With HSE06 hybrid DFT, we obtain for a scandium–copper defect pair (Sc_Hf–Cu_i) in monoclinic HfO2 [P21/c] (charge -1, spin 1/2, about C1 symmetry, nucleus: O with 4 Hf at 2.12 to 2.30 Å, 2.9 Å from the atom with the most spin) (remark: this charge is never the stable one) a local p-channel spin population (PAW-sphere projection) of 0.031 electrons.

With HSE06 hybrid DFT, we obtain for a fluorine–lanthanum defect pair (F_O–La_Al) in sapphire (Al2O3) (charge 0, spin 1/2, about C1 symmetry, nucleus: O with 4 Al at 1.86 to 2.07 Å, 2.03 Å from the atom with the most spin) (remark: this charge is never the stable one) a local p-channel spin population (PAW-sphere projection) of 0.035 electrons.

With HSE06 hybrid DFT, we obtain for a lithium–vacancy defect pair (Li_Ga–V_N) in wurtzite GaN [P63mc] (charge 0, spin 1/2, about Cs symmetry, nucleus: N with 4 Ga at 1.91 to 1.98 Å, 1.91 Å from the atom with the most spin, mean of 2 alike) (remark: this charge is never the stable one) a local p-channel spin population (PAW-sphere projection) of 0.026 electrons.

With HSE06 hybrid DFT, we obtain for an aluminum–carbon defect pair (Al_Zr–C_O) in ordered Hf0.5Zr0.5O2 [Pc] (polar orthorhombic phase, Hf and Zr in alternate (001) planes, charge 0, spin 1/2, on the O site with 1 Hf and 2 Zr at a mean 2.11 Å, about C1 symmetry, nucleus: O with 2 Hf at 2.03 to 2.14 Å and 1 Zr at 2.09 Å, 2.73 Å from the atom with the most spin) a local p-channel spin population (PAW-sphere projection) of 0.019 electrons.

With HSE06 hybrid DFT, we obtain for iron incorporated on the gallium sublattice in beta-Ga2O3 [C2/m] (charge -1, spin 2, on the Ga site with 6 O at a mean 2.00 Å, about Cs symmetry, nucleus: O with 2 Ga at 1.81 Å and 1 Fe at 2.01 Å, 2.01 Å from the atom with the most spin) a local p-channel spin population (PAW-sphere projection) of 0.029 electrons.

With HSE06 hybrid DFT, we obtain for a gallium–nitrogen defect pair (Ga_Al–N_i) in wurtzite AlN [P63mc] (charge +2, spin 1/2, about C1 symmetry, nucleus: N with 1 N at 1.18 Å and 1 Al at 1.94 Å, part of the defect and with the most spin) a local p-channel spin population (PAW-sphere projection) of 0.395 electrons.

With HSE06 hybrid DFT, we obtain for C on B's site next to Mg on B's site in BN [F-43m] (charge -1, spin 1/2, about C1 symmetry, nucleus: N with 3 B at 1.49 to 1.50 Å, 2.09 Å from the atom with the most spin) (remark: this charge is never the stable one) a local p-channel spin population (PAW-sphere projection) of 0.125 electrons.

Calculations on an oxygen–oxygen defect pair (O_i–O_i) in cubic Y2O3 [Ia-3] (charge -1, spin 1/2, about C1 symmetry, nucleus: O with 1 O at 2.22 Å and 4 Y at 2.26 to 2.36 Å, 2.22 Å from the atom with the most spin) with HSE06 hybrid DFT (remark: this charge is never the stable one) yield a local p-channel spin population (PAW-sphere projection) of 0.320 electrons.

With HSE06 hybrid DFT, we obtain for N on O's site next to a vacancy of O in MgO [Fm-3m] (charge +2, spin 1/2, about C2 symmetry, nucleus: N with 6 Mg at 2.07 to 2.22 Å, part of the defect and with the most spin) a local p-channel spin population (PAW-sphere projection) of 0.513 electrons.

With HSE06 hybrid DFT, we obtain for B on Si's site next to Si on Hf's site in HfSiO4 [I41/amd] (charge -2, spin 1/2, about Cs symmetry, nucleus: O with 1 Si at 1.60 Å and 1 Hf at 2.17 Å, 2.28 Å from the atom with the most spin) a local p-channel spin population (PAW-sphere projection) of 0.040 electrons.

Calculations on Ag on Si's site in β-Si3N4 [P63/m] (charge -2, spin 1/2, about Cs symmetry, nucleus: N with 3 Si at 1.72 to 1.75 Å, 4.58 Å from the atom with the most spin) with HSE06 hybrid DFT yield a local p-channel spin population (PAW-sphere projection) of 0.019 electrons.

With HSE06 hybrid DFT, we obtain for a nitrogen–nitrogen defect pair (N_O–N_O) in hexagonal GeO2 (charge +1, spin 1/2, about C1 symmetry, nucleus: N with 1 N at 1.35 Å and 2 Ge at 1.92 to 1.96 Å, part of the defect, 1.35 Å from the atom with the most spin) a local p-channel spin population (PAW-sphere projection) of 0.295 electrons.

With HSE06 hybrid DFT, we obtain for a hafnium–yttrium defect pair (Hf_Zr–Y_Zr) in baddeleyite (ZrO2) (charge +1, spin 1, about C1 symmetry, nucleus: O with 3 Zr at 2.07 to 2.17 Å, 2.67 Å from the atom with the most spin) a local p-channel spin population (PAW-sphere projection) of 0.052 electrons.

Calculations on C on Si's site next to S on O's site in α-quartz SiO2 [P3221] (charge -1, spin 1/2, about C1 symmetry, nucleus: O with 1 C at 1.36 Å and 1 Si at 1.63 Å, 1.36 Å from the atom with the most spin) with HSE06 hybrid DFT (remark: a lower, rearranged state exists) yield a local p-channel spin population (PAW-sphere projection) of 0.065 electrons.

Calculations on bismuth incorporated on the silicon sublattice in sinoite (Si2N2O) (charge 0, spin 1/2, about C1 symmetry, nucleus: N with 2 Si at 1.68 Å and 1 Bi at 2.11 Å, 3.95 Å from the atom with the most spin) with HSE06 hybrid DFT yield a local p-channel spin population (PAW-sphere projection) of 0.165 electrons.

With HSE06 hybrid DFT, we obtain for nickel incorporated on the titanium sublattice in tetragonal SrTiO3 [I4/mcm] (charge -2, spin 1, about C4h symmetry, nucleus: O with 1 Ti at 1.82 Å, 1 Ni at 2.04 Å and 4 Sr at 2.70 to 2.76 Å, 2.04 Å from the atom with the most spin, mean of 6 alike) (remark: some of the distortion may be the host's own) a local p-channel spin population (PAW-sphere projection) of 0.030 electrons.

With HSE06 hybrid DFT, we obtain for a silver–nitrogen defect pair (Ag_Zn–N_O) in wurtzite ZnO [P63mc] (charge +1, spin 1/2, about Cs symmetry, nucleus: O with 4 Zn at 1.94 to 1.98 Å, 4.08 Å from the atom with the most spin, mean of 2 alike) (remark: this charge is never the stable one; the ground state is unsure) a local p-channel spin population (PAW-sphere projection) of -0.012 electrons.

With HSE06 hybrid DFT, we obtain for a nitrogen–sulfur defect pair (N_C–S_C) in cubic diamond (C) (charge +2, spin 1/2, about C3v symmetry, nucleus: N with 3 C at 1.49 Å and 1 S at 1.98 Å, part of the defect and with the most spin) a local p-channel spin population (PAW-sphere projection) of 0.353 electrons.

Calculations on a gallium–nitrogen defect pair (Ga_In–N_O) in bixbyite In2O3 [Ia-3] (charge 0, spin 1/2, on the In site with 6 O at a mean 2.19 Å, about C1 symmetry, nucleus: O with 3 In at 2.10 to 2.20 Å and 1 Ga at 2.25 Å, 2.69 Å from the atom with the most spin) with HSE06 hybrid DFT yield a local p-channel spin population (PAW-sphere projection) of 0.063 electrons.